DFT results

V3Ru5 in Pbam, (100) surface, 5.2 Å film
functional: r²SCAN
density of states within about 0.2 eV of the Fermi energy: 0.909 states/eV per atom

trigonal LaNiO6I in P312, (11-20) slab, film thickness 10.4 Å
functional: LDA
E_vac − E_VBM: 5.84 eV

tetragonal iron germanide FeGe2 in P42/mnm
functional: PBEsol
G_H: 63.81 GPa
Hill-averaged Young's modulus: 164.7 GPa
c11: 183.0 GPa
c12: 159.0 GPa
c13: 62.62 GPa
c33: 248.4 GPa

monoclinic CoPSe in P21/c, P-site Si (SiP), 1/8 substitution
functional: HSE06
calculated maximum bandgap in the neighbourhood of the Fermi energy: 0.496 eV
calculated HOMO-LUMO gap: 0.000 eV

Ba4AsSe2 in Cmcm, Al substituting for As, 16.7% Al
functional: r²SCAN
a: 4.674 Å
lattice parameter b: 15.29 Å
length of lattice vector c: 15.59 Å
average of the 6 shortest interatomic distances from the doping site: 3.529 Å
change in cell volume per atom: 1.263 %

tetragonal LaRu2SiAs in I4mm, (100) slab, film thickness 12.6 Å
functional: HSE06
calculated bandgap: 0.00 eV

cubic magnesium thallium cobalt fluoride MgTl2CoF6 in Fm-3m, Co-site Cu (CuCo), 1/4 substitution
functional: r²SCAN
density of states within about 0.4 eV of the Fermi energy: 0.269 states/eV per atom
spin polarization P close to the Fermi level: -100 %
total magnetization of the cell: 10 μ_B
largest on-site spin moment: 2.777 μ_B

hexagonal nickel germanide Ni5Ge3 in P63/mcm, neutral Ni-site vacancy (VNi) (5-fold site), 32-atom host supercell
functional: LDA
density of states within about 0.4 eV of the Fermi energy: 0.446 states/eV per atom

hexagonal intermetallic NbNi2Al in P63/mmc, (11-20) slab, film thickness 10.0 Å
functional: r²SCAN
surface formation energy: 2.45 J m-2

trigonal lanthanum lead iodide La2PbI2 in P-3m1
functional: r²SCAN+D3(BJ)
a: 4.655 Å
length of lattice vector c: 10.88 Å
theoretical density: 6.009 g/cm³
avg. NN distance r_NN: 3.271 Å
mean layer spacing: 10.88 Å

orthorhombic intermetallic Y2Pt3ZnGa4 in C222, Pt-site Au (AuPt) (4-fold site), 1/9 substitution
functional: r²SCAN
substitutional energy: 0.80 eV

tetragonal intermetallic MgY5Sc4 in P4/mmm, (110) slab, film thickness 4.9 Å
functional: r²SCAN
remark: doubtful: it includes the strain energy of another functional's geometry
surface formation energy: 1.02 J m-2

tetragonal intermetallic Ta3MnRu2 in P4/mmm
functional: HSE06
density of states within about 0.2 eV of the Fermi energy: 0.631 states/eV per atom

cubic platinum gallium germanide PtGaGe in F-43m, (110) slab, film thickness 10.5 Å
functional: v2-sregTM
calculated bandgap: 0.00 eV

Ti2Pt2Se7Te in Pm, neutral Se vacancy (site 6 of 7), 24-atom cell
functional: PBEsol
density of states within about 0.4 eV of the Fermi energy: 0.451 states/eV per atom

tetragonal lanthanum manganese aluminum carbide LaMn2Al2C in P4/mmm, neutral C antisite on the Al site (CAl), 24-atom cell, μ_i = μ_i(pure element)
functional: r²SCAN
remark: doubtful: the cell may not be fully relaxed
E_form: 1.09 eV